Crystal, Symmetry, Functional, Distance to the next valence band [eV]
F₆Fr₃La, C2/m, r²SCAN, 0.00